compound	space group	functional	calculated minimum direct band gap [eV]
F6HgLu2	Fm-3m	r2SCAN meta-GGA	4.57
ordered Cs0.5Li0.5Si	I-42d	HSE06 hybrid DFT	2.44